DFT results

With PBEsol on HSE06 geometries, we obtain for a Ga dangling bond (backed by three N) with added Cl (charge 0; 0.1 Å into the amorphous SiO2 from the interface at the Ga face (0001) of GaN; nearest its centre are Cl at 1.2 Å, Ga at 1.2 Å and N at 2.1 Å) in a stack of SiO2/GaN (polar faces) (remark: atoms' shifts narrowly missed their lab check; one small model of the interface) a defect-induced initial-state Ga 2p core-level shift for one atom 3.8 Å from the defect center of 0.14 eV, a defect-induced initial-state O 1s core-level shift for one atom 3.9 Å from the defect center of -0.26 eV, an initial-state Ga 2p core-electron binding energy shift (ΔCEBE) induced by the defect on one atom lying 3.9 Å from its centre, the lower in value of 2 classes at that radius of 0.04 eV, a defect-induced ΔEB(Ga 2p) (initial state, one atom 3.9 Å from the defect center, higher of 2 distinct values there) of 0.10 eV, a defect-induced initial-state N 1s core-level shift for one atom 4.2 Å from the defect center of 0.15 eV and a defect-induced initial-state Ga 2p core-level shift for one atom 4.3 Å from the defect center of 0.27 eV.